LaPd2Sn2 (C2/m), (010) surface, 3.4 Å film
functional: PET-OMat-S (machine-learned potential)
γ_surf: 1.10 J/m2

HfRu₃C (Pm3̄m), point defect P_C, 1 in every 8 substituted
functional: PET-MAD-S 1.6 (machine-learned potential)
substitution energy: 0.66 eV

KBrF6 (R-3m), (11-20) surface, 3.8 Å film
functional: PET-OMAD-S+D3(BJ) (machine-learned potential)
γ_surf: 0.14 J/m2

Cd₂STe (R3m), (112̄0) facet, 8.7 Å slab
functional: DFT-PBEsol
γ_surf: 0.25 J/m2

Ti₄N₃ (I4/mmm)
functional: optB86b-vdW
remark: doubtful: it includes the strain energy of another functional's geometry
formation energy per atom: -1.75 eV atom⁻¹

stannite Cu₂CdSiTe₄, (100) facet, 9.1 Å slab
functional: DFT-r2SCAN
remark: doubtful: the cells may differ in a second way, such as a distortion that only some of them made, so their differences needn't come from the stated change
calculated lowest direct band-gap energy E_dir: 0.881 eV

WTe2 (P-6m2), sheet, 2 layers
functional: rVV10
E_vac − E_CBM: 3.83 eV

In₄S₃Se₂Te (Cm), point defect As_Se (site 1 of 2), 1 in every 6 substituted
functional: rVV10
mean density of states in a window of roughly ±0.4 eV centred on E_F: 0.282 states/eV per atom

Hf₄TeSe₃ (C2)
functional: PET-OMat-S (machine-learned potential)
formation energy per atom: -0.96 eV atom⁻¹

TlHF2 (I4/mcm), (100) surface, 5.9 Å film
functional: DFT (LDA)
ionization potential: 7.54 eV

Hf₄MnFe₃ (P4/mmm), point defect Hf_Mn×, 32-atom supercell, elemental reference states
functional: DFT-r2SCAN
remark: doubtful: it includes the strain energy of another functional's geometry
formation enthalpy: 2.42 eV

In₅AlAs₂Sb₄ (P1), point defect Te_Sb (site 2 of 4), 1 in every 12 substituted
functional: DFT (LDA)
remark: doubtful: it includes the strain energy of another functional's geometry
substitution energy: -0.17 eV

AuIn2 (Fm-3m), Hf substituting for In, 6.25% Hf
functional: optB88-vdW
mean density of states in a window of roughly ±0.4 eV centred on E_F: 0.391 states/eV per atom

Cu₂ZnSiS₂Te₂ (C2), point defect Se_S, 1 in every 8 substituted
functional: r2SCAN+D3(BJ)
substitution energy: 0.45 eV

La₂Zr₂GeO₉ (C2/m), point defect Ge_Zr× (site 1 of 2), 28-atom supercell
functional: DFT-r2SCAN
mean radial shift ⟨Δr⟩ of the defect's first neighbours (negative if inward): -0.161 angstrom
max. displacement of host atoms: 0.223 angstrom

Y₃Pt₂AgIn₃ (P31m), point defect Inᵢ×, 27-atom supercell
functional: DFT-r2SCAN
mean density of states in a window of roughly ±0.4 eV centred on E_F: 0.390 states/eV per atom